First-principles data

Calculations on polar orthorhombic (Pca21) ZrO2 with Nd on 12.5% of the cation sites and compensating vacancies on 3.12% of the O sites (stress-free, one quasi-random Zr28Nd4O62 cell, single domain, axis 1 the long one and 3 along the polarization as counted from fluorite) with r2SCAN meta-GGA (remark: not checked against measurements; the polar phase is strongly distorted) yield a piezoelectric constant e33 of -0.01 C/m², a piezoelectric constant e31 of -0.23 C/m², a piezoelectric constant e32 of -0.63 C/m², a piezoelectric constant e15 of 0.16 C/m² and a piezoelectric constant e24 of 0.85 C/m².
With rev-vdW-DF2, we obtain for AlHI adsorbed on Al-terminated RuAl(100) (remark: this method missed its lab check) a formation energy (against Al(s) and HI(g)) of -1.94 eV.
With r2SCAN+rVV10, we obtain for P21/c ZrO2 with 6.25% of the cations replaced by Si and 6.25% by Ti (cell and ions relaxed to zero stress, single Zr28Si2Ti2O64 SQS cell) (remark: the monoclinic phase is strongly distorted) a density of 5.619 g/cm³ and an effective polar phonon frequency of 342 cm-1.
With r2SCAN+rVV10, we obtain for wurtzite Al0.83Sc0.17N with 4.17% Gd on the cation sublattice (zero stress, one Al38Sc8Gd2N48 special quasirandom structure (SQS), single-domain) (remark: this method missed its lab check) a piezoelectric constant d33 of 10.7 pm/V, a piezoelectric constant d31 of -4.2 pm/V, a piezoelectric constant d15 of -3.3 pm/V and a piezoelectric constant d33,f of a clamped film (along c) of 6.90 pm/V.
With r2SCAN on r2SCAN+rVV10 geometries, we obtain for an O atom (bonded to C and Al, and to Ti of the surface) of intact adsorbed AlMe2(OiPr) on bare (100) face of TiN (0.86 nm⁻² coverage) a Bader charge of O (ground state) of -1.38 e.
Calculations on a 4-layer stack of InSe in AbbA BccB CaaC BccB stacking (stacking notation starts at the bottom, capitals mark anions) with r2SCAN+rVV10 (remark: not checked against measurements) yield an interlayer binding energy (per interface) of 14.89 meV/Å², an electrostatic potential step (vacuum above minus below) of -0.5 mV and an out-of-plane 2D polarization (positive upward) of -0.004 pC/m.
With optB86b-vdW, we obtain for 1L MoSSe (S-Mo-Se, S side down) on 1L WSe2 in the AbA BcB configuration (stacking order: bottom → top, anions: uppercase, in-plane lattices: strained to match) (remark: not checked against measurements; sensitive to the choice of valence shells) an interlayer spacing between the facing atomic planes of 3.059 Å.
Calculations on a single gas-phase pair of neutral Cl and Hg atoms (lowest-energy state found, with respect to the isolated atoms) with scalar-relativistic PBE0 (remark: not checked against measurements) yield an interaction energy (2.2 Å apart) of -0.960 eV.
With r2SCAN-D4/SMD//B3LYP-D4 with no outer waters, we obtain for the aqueous conversion of [Zn(C3H6NO3)(H2O)4]⁺ (octahedral, singlet, ligand bound by 1 amine N and 1 carboxyl O, protonated at alcohol O) to [Zn(C3H6NO3)(H2O)3]⁺ (square pyramidal, singlet, ligand bound by 1 amine N and 1 carboxyl O, protonated at alcohol O) (balanced by liquid water; ligand, in any protonation state: L-serinate) (remark: not checked against measurements) a standard Gibbs energy change at 25 °C of 6.0 kJ/mol.
With HSE06 on r2SCAN geometries, we obtain for an In atom (with a share of the trapped electrons; neighbours O at 2.18, 2.19, 2.22, 2.25 and 2.48 Å; nearest metal In at 2.94 Å; 2.75 Å from the defect) at interstitial H (charge -1; as a hydroxyl; nearest metals Zn at 2.3 Å, Ga at 2.4 Å, Zn at 2.6 Å, Ga at 2.7 Å and Zn at 2.7 Å) in amorphous InGaZnO4 (remark: such values missed their lab check, which had only other elements; a learned potential made the glass; the structure isn't a minimum in HSE06; it may ionize in a larger cell; metals trap two of the electrons, and in HSE06 such forms are almost never as stable as charge +1; includes a lasting rearrangement of the glass) a quadrupole coupling C_Q of ¹¹⁵In of 184 MHz and a field-gradient asymmetry η of 0.62.
With harmonic transition-state theory on RPBE//rev-vdW-DF2, we obtain for the elementary step CH3CH2CH2C* + * → CH3CH2CHC* + H* on tetragonal WSi2(112) with Si termination a log10 of the forward rate constant in s⁻¹ (200 °C) of 2.6, a log10 of the forward rate constant in s⁻¹ (300 °C) of 4.5, a log10 of the forward rate constant in s⁻¹ (400 °C) of 5.8 and a log10 of the backward rate constant in s⁻¹ (300 °C, per site at unit coverages) of 5.9.
With ωB97M-V//ωB97X-D3(BJ), we obtain for the IrClF5···TiCl3F product complex formed by gas-phase ligand exchange between IrF6 and TiCl4 (spin quartet) (remark: not checked against measurements; strong spin-orbit coupling is left out) an enthalpy at 298 K relative to the separated reactants of -94.2 kJ/mol.
With DFT-LDA, we obtain for monoclinic (P21/c) HfO2 with Si on 3.12% of the cation sites (stress-free, one quasi-random Hf31SiO64 cell) (remark: not checked against measurements) a mean optical permittivity of 4.95.
Calculations on YOsB4 (space group Pbam) (r2SCAN structure, axes c < a < b) with PBEsol + Boltzmann transport with a constant mean free path (remark: not checked against measurements) yield a transverse orbital magnetoresistance Δρ/ρ (averaged over three axes, with field times mean free path at 100 T nm) of 1.9 %, a transverse orbital magnetoresistance Δρ/ρ (averaged over three axes, with field times mean free path at 1000 T nm) of 51 %, a longitudinal orbital magnetoresistance Δρ/ρ (averaged over three axes, with field times mean free path at 100 T nm) of 0.74 % and a longitudinal orbital magnetoresistance Δρ/ρ (averaged over three axes, with field times mean free path at 1000 T nm) of 13 %.
Calculations on an In atom (bonded to 6 O; 3.94 Å from the defect) at interstitial H (charge -1; as H on metal; nearest metals Zn at 1.7 Å, Zn at 1.7 Å, In at 2.7 Å, In at 3.0 Å and Zn at 3.0 Å) in amorphous indium-zinc oxide (1:5 In:Zn) with r2SCAN meta-GGA (remark: not checked against measurements; a learned potential made the glass; usually not the lowest form at this charge; without the cell's charged background, about 0.2 eV higher per unit of positive charge; with the core hole its sign may differ) yield an initial-state In 1s binding-energy shift (relative to its element's mean in the defect-free film) of -0.07 eV and an initial-state In 1s binding-energy shift (relative to the same atom without the defect) of -0.14 eV.
With harmonic transition-state theory on optB88-vdW//rev-vdW-DF2, we obtain for Al(N(CH3)2)F* → Al(N(CH3)2)* + F* on the Al-terminated γ-TiAl(110) surface (remark: the same calculation in rev-vdW-DF2 missed its lab check on barriers) a log10 of the forward rate constant in s⁻¹ (200 °C) of 2.4, a log10 of the forward rate constant in s⁻¹ (300 °C) of 4.2, a log10 of the forward rate constant in s⁻¹ (400 °C) of 5.4 and a log10 of the backward rate constant in s⁻¹ (300 °C, per site at unit coverages) of 11.3.
Calculations on copper at the indium position (Cu(In)) in c-In2O3 (net charge -1, electron spin 1/2, host In site with 6 bonds to O averaging 2.19 Å, symmetry close to C2) with PBEsol on HSE06 geometries yield a net spin on all the Cu atoms of 0.63 electrons, a net spin on all the In atoms of -0.05 electrons and a net spin on all the O atoms of 0.42 electrons.
Calculations on Ce-doped t-ZrO2 (P42/nmc) at 6.25% of cation sites, with dopants filling successive neighbouring cation planes perpendicular to the polar-phase b axis (supercell of Zr30Ce2O64, σ_ij = 0 for all components) with r2SCAN meta-GGA (remark: not checked against measurements) yield a calculated band gap (counting any defect levels) of 2.70 eV.
With r2SCAN meta-GGA, we obtain for YCoGe2 (space group Cmcm) (r2SCAN structure, axes c < a < b) a product ρλ of resistivity and mean free path (constant mean free path, along a) of 11.6 ×10⁻¹⁶ Ω m², a product ρλ of resistivity and mean free path (constant mean free path, along b) of 36.3 ×10⁻¹⁶ Ω m², a product ρλ of resistivity and mean free path (constant mean free path, along c) of 9.30 ×10⁻¹⁶ Ω m² and a product ρλ of resistivity and mean free path (constant mean free path, from the conductivity's mean over directions) of 13.5 ×10⁻¹⁶ Ω m².
Calculations on N on O's site next to interstitial H in wurtzite ZnO (space group P63mc) (in its lowest form at each charge) with HSE06 hybrid DFT (remark: not checked against measurements) yield a relaxation volume (charge +1, Fermi level at the valence band top) of 9.2 Å³, a relaxation volume (charge +1, Fermi level at the conduction band bottom) of 11.8 Å³, a slope of the formation energy with tensile biaxial strain in the (001) plane (charge +1, Fermi level at the valence band top) of -104 meV/%, a slope of the formation energy with tensile strain under uniaxial stress along [100] (charge +1, Fermi level at the valence band top, minimum over orientations) of -43 meV/% and a slope of the formation energy with tensile strain under uniaxial stress along [100] (charge +1, Fermi level at the valence band top, maximum over orientations) of -23 meV/%.
With B2GP-PLYP-D3(BJ)//ωB97X-D3(BJ), we obtain for gas-phase Mo(CO)2⁺ production via e⁻ + Mo(CO)2(N2) → Mo(CO)2⁺ + N2 + 2e⁻ (remark: not checked against measurements) a thermochemical threshold energy at 0 K of 8.59 eV.
Calculations on the 24 Zn atoms in a-In–Ga–Zn–O with cation ratio In:Ga:Zn = 5:1:3 (pristine structure from quench run 1) with LAK on r2SCAN geometries (remark: such values missed their lab check; a learned potential made the glass) yield a mean size of the quadrupole coupling C_Q of ⁶⁷Zn (over all) of 21.6 MHz, a mean size of the quadrupole coupling C_Q of ⁶⁷Zn (over the 17 bonded to 4 O) of 21.2 MHz and a mean size of the quadrupole coupling C_Q of ⁶⁷Zn (over the 5 bonded to 5 O) of 19.4 MHz.
With r2SCAN+rVV10, we obtain for single Nb atom on free-standing graphene with a six-atom vacancy (one ring removed) whose 6 edge atoms are substituted by N (initial adsorption site, periodic layer of 66 atoms per supercell) a work function (on the atom's side) of 4.05 eV.
Calculations on an In atom (bonded to 5 O at 2.05 to 2.45 Å) in amorphous In-Zn oxide (In:Zn = 1:1) (defect-free, quenched sample 2) with HSE06 on r2SCAN geometries (remark: such values missed their lab check, which had only other elements; a learned potential made the glass; the sign means little, as η is near 1) yield a quadrupole coupling C_Q of ¹¹⁵In of 236 MHz.